First-principles data

Q: What does r²SCAN+rVV10 give for Rb3Os2Br9 (P63/mmc)?
A: The E_above_hull is 60 meV per atom, the atomisation energy per atom is 3.35 eV per atom, the ρ_calc is 5.39 g/cm^3 and the formation energy per atom including spin-orbit coupling is -0.990 eV per atom.

Task: estimate the r2SCAN result for Ca6Zn2O (P21/c, #14).
Answer: magnetic moment per atom 0.01 Bohr magnetons per atom

Q: What does r2SCAN give for NbVMoRu (F-43m, #216)?
A: The bulk modulus B is 246 GPa.

Task: estimate the r2SCAN result for La2AuZn3 (Fmmm).
Answer: cell volume per atom 23.0 Å³ per atom

Q: What does r2SCAN give for BaAg6Au6 (Immm, #71)?
A: The Ba 5d partial density of states at the Fermi level per eV per Ba atom is 0.46, the Ag 4d partial density of states at the Fermi level per eV per Ag atom is 0.031 and the Au 5d partial density of states at the Fermi level per eV per Au atom is 0.069.

Task: estimate the r²SCAN+rVV10 result for Ba2MnP2 (Ibam, #72).
Answer: m_e* along c 0.25 m_e, electron effective mass m_e* along the b direction 0.81 m_e and effective electron mass in the a direction 0.81 m_e

Q: What does r²SCAN+rVV10 give for SrLaAuSe2S (Cmcm, #63)?
A: The 11 component of the elastic stiffness tensor in Voigt notation is 108 GPa, the 12 component of the elastic stiffness tensor in Voigt notation is 38.4 GPa, the 13 component of the elastic stiffness tensor in Voigt notation is 28.8 GPa, the 22 component of the elastic stiffness tensor in Voigt notation is 78.0 GPa, the 23 component of the elastic stiffness tensor in Voigt notation is 39.4 GPa and the 33 component of the elastic stiffness tensor in Voigt notation is 96.4 GPa.

Q: What does r2SCAN give for Na2LiVO4 (Pmn21, #31)?
A: The mean atoms-in-molecules (AIM) charge on Na is 0.88 e, the mean atoms-in-molecules (AIM) charge on Li is 0.90 e, the mean atoms-in-molecules (AIM) charge on V is 2.24 e and the mean atoms-in-molecules (AIM) charge on O is -1.22 e.

Task: estimate the r2SCAN result for Sr6YGa(BO3)6 (R-3, #148).
Answer: number of electrons in occupied 4d states per Y atom 1.1, yttrium 4d band centre (filled states only, valence band top at zero) -3.10 eV, number of electrons in occupied 4s states per Ga atom 0.5, gallium 4s band centre (filled states only, valence band top at zero) -6.89 eV, number of electrons in occupied 4p states per Ga atom 0.8 and gallium 4p band centre (filled states only, valence band top at zero) -4.75 eV

Q: What does r²SCAN+rVV10 give for Ca3La3YS8 (R-3m, #166)?
A: The unscreened free-carrier plasma energy ħω_p is 3.06 eV, the lowest plasmon energy is 1.37 eV, the photon-energy span of the clear window above the plasmon is 0.57 eV, the solar energy absorption of an opaque layer is 72 %, the daylight transmission at 10 nm thickness is 87 % and the width of the energy range where the principal components of Re ε differ in sign is 0.00 eV.

Q: What does r2SCAN give for PbCu3V2O8Cl2 (Ibam, #72)?
A: The E_f is -1.66 eV per atom.

Q: What does r²SCAN+U give for Tb2NiMnO6 (P21/c)?
A: The mean Tb Bader volume is 13.1 Å³, the mean Ni Bader volume is 8.2 Å³, the mean Mn Bader volume is 6.5 Å³ and the mean O Bader volume is 11.3 Å³.

Q: What does r²SCAN+rVV10 give for CsKCeBr6 (P-31c, #163)?
A: The E_above_hull is 70 meV per atom, the atomisation energy per atom is 3.54 eV per atom and the ρ_calc is 3.42 g/cm^3.

Task: estimate the r2SCAN result for CaIrInSn (Amm2, #38).
Answer: number of electrons in occupied 5d states per Ir atom 8.3, E_F-referenced center of mass of the occupied Ir 5d partial DOS -2.38 eV, number of electrons in occupied 5s states per In atom 1.3, E_F-referenced center of mass of the occupied In 5s partial DOS -5.79 eV, number of electrons in occupied 5p states per In atom 2.3 and E_F-referenced center of mass of the occupied In 5p partial DOS -3.00 eV

Task: estimate the r²SCAN+rVV10 shifted to the HSE06 gap result for Na3Er2BiTe6 (C2/m, #12) (remark: 4f levels left out).
Answer: calculated absorption onset relative to the band gap 0.24 eV, energy at which direct absorption first reaches 10 per micrometre 2.91 eV, direct absorption coefficient at 589 nm 0.00 per μm and limiting efficiency of a 0.5-micrometre-thick solar cell based on the direct absorption spectrum 6.4 %

Task: estimate the r²SCAN+U result for Sr4Fe3IrO12 (P4/m, #83).
Answer: E_f -2.21 eV per atom